At the PBE+D3(BJ) level, a Sc_V center in MoS₄V (#187) (on 1 of 4 sublattice sites) shows a DOS within ~0.4 eV of EF of 0.359 states/eV per atom, a net magnetic moment of the simulation cell (spin only) of 0.001 μ_B and a largest on-site spin moment of 0.000 μ_B.
According to r²SCAN, GeSiTi₂ (#10) has a DOS within ~0.4 eV of EF of 0.556 states/eV per atom.
At the GGA-PBE level, Se substituting for P in CsMn2P2 (I4/mmm) (1 in 10) shows a DOS within ~0.4 eV of EF of 0.694 states/eV per atom, a spin polarization P close to the Fermi level of -56.40 %, a net magnetic moment of the simulation cell (spin only) of 17.87 μ_B and a largest on-site spin moment of 1.930 μ_B.
According to GGA-PBE, Hf₂S₃Te (#156) (remark: doubtful) has a DOS within ~0.4 eV of EF of 0.176 states/eV per atom.
At the LDA level, Pt₂SSe₂Te (#6) shows a DOS within ~0.4 eV of EF of 0.297 states/eV per atom.
According to LDA, W4Co4B2AsP (Pm) has a DOS within ~0.4 eV of EF of 0.635 states/eV per atom.
According to r²SCAN, Au₆HfIn₆Zr₃ (#121) has a DOS within ~0.4 eV of EF of 0.590 states/eV per atom and an enthalpy of mixing ΔH_mix from the P4̄m2 end members Zr₂Au₃In₃ and Hf₂Au₃In₃ of 5.888 meV atom⁻¹.
According to LDA, 1T-TiTe2 (P-3m1) has a DOS within ~0.4 eV of EF of 0.492 states/eV per atom.
At the r²SCAN level, a Sr_Ac center in Ac₂PbZn (#225) (on 1 of 16 sublattice sites) shows a DOS within ~0.4 eV of EF of 0.822 states/eV per atom.
According to LDA, a Se_Cl center in Cl₂Sb₂WZr (#187) (x_Se = 25%) has a DOS within ~0.4 eV of EF of 0.592 states/eV per atom.
At the GGA-PBEsol level, WTiGe2 (Pmm2) shows a DOS within ~0.4 eV of EF of 0.468 states/eV per atom.
At the GGA-PBE level, a W_Li center in LiNiZn₂ (#225) (x_W = 25%) shows a DOS within ~0.4 eV of EF of 0.439 states/eV per atom.
At the r²SCAN level, a Zn_Pd center in Cu₃Pd (#166) (11.1% Zn doping, -1% biaxial strain in the (111) plane) shows a DOS within ~0.4 eV of EF of 0.297 states/eV per atom.
According to PBE+D3(BJ), a neutral Ta interstitial in TaW2MoSe8 (Pmm2) (24-atom cell) (remark: doubtful) has a DOS within ~0.4 eV of EF of 0.421 states/eV per atom.
At the LDA level, Al₂C₄Nb₃Ti₃ (#156) shows a DOS within ~0.4 eV of EF of 0.348 states/eV per atom.
At the GGA-PBE level, a B_C center (site 3 of 3) in C₃GeSi₄ (#6) (x_B = 16.7%) shows a DOS within ~0.4 eV of EF of 0.077 states/eV per atom.
At the r²SCAN+rVV10 level, a Hf_V center in C₃NbTaV (#156) (on 1 of 4 sublattice sites) shows a DOS within ~0.4 eV of EF of 0.373 states/eV per atom.
At the r²SCAN+rVV10 level, A15 AlV₃ shows a DOS within ~0.4 eV of EF of 1.184 states/eV per atom, a spin polarization P close to the Fermi level of -20.91 % and a largest on-site spin moment of 0.494 μ_B.
At the GGA-PBE level, Ca3LaSi8 (P-4m2) shows a DOS within ~0.4 eV of EF of 0.303 states/eV per atom.
According to TPSS, a neutral Va_V center in vanadium aluminium carbide MAX phase (#194) (32 atoms per supercell) has a DOS within ~0.4 eV of EF of 0.548 states/eV per atom.
At the PBEsol+D3(BJ) level, B substituting for Si (site 4 of 4) in Sn9Si7 (Cmm2) (7.14% B) shows a DOS within ~0.4 eV of EF of 0.120 states/eV per atom.
At the GGA-PBEsol level, Ge₃Sn (#156) shows a DOS within ~0.4 eV of EF of 0.119 states/eV per atom.
According to PBE+D3(BJ), an As_Ge center (site 4 of 4) in C₂Ge₄Si₃Sn₃ (#25) (x_As = 25%) has a DOS within ~0.4 eV of EF of 0.261 states/eV per atom.
According to r²SCAN+D3(BJ)-ATM, a Cl_S center (next to 1 Mo and 2 Ti) in Mo₂S₈TaTi (#25) (on 1 of 32 sublattice sites) has a DOS within ~0.4 eV of EF of 0.420 states/eV per atom.
At the r²SCAN level, a neutral Sb_Sn center (site 3 of 3) in Ag₁₀Cu₂SbSn₃ (#6) (32 atoms per supercell) shows a DOS within ~0.4 eV of EF of 0.229 states/eV per atom.
According to GGA-PBE, a neutral V_Ag center in AgAl₃ (#221) (32 atoms per supercell) (remark: doubtful) has a DOS within ~0.4 eV of EF of 0.391 states/eV per atom.
At the GFN1-xTB (tight binding) level, Te substituting for Se in Ti2SeS (Imm2) (12.5% Te) shows a DOS within ~0.4 eV of EF of 3.299 states/eV per atom.
At the GGA-PBE level, GeHg₂Li₄Mg (#160) shows a DOS within ~0.4 eV of EF of 0.246 states/eV per atom.
According to r²SCAN, FeLaSi (#129) has a DOS within ~0.4 eV of EF of 0.768 states/eV per atom.
According to WC, an Ag_Au center (site 2 of 3) in Au₃BiCu₃Sn₅ (#156) (x_Ag = 16.7%) has a DOS within ~0.4 eV of EF of 0.376 states/eV per atom.
According to MS2, Ti3Zn3N (Fd-3m) has a DOS within ~0.4 eV of EF of 0.672 states/eV per atom.
According to LDA, a neutral V_Hf center (next to 4 C and 2 N) in C₃Hf₄N (#221) (32 atoms per supercell) has a DOS within ~0.4 eV of EF of 0.186 states/eV per atom.